Computed values

binary-encounter-Bethe (BEB) theory on Hartree-Fock orbitals with an ωB97M-V threshold run on gaseous AlMe2(NSi2H6), name: (disilylamido)dimethylaluminium (remark: not checked against measurements) finished: maximum total EI cross section = 18.6 Å², electron impact energy at maximum σ_ion = 68 eV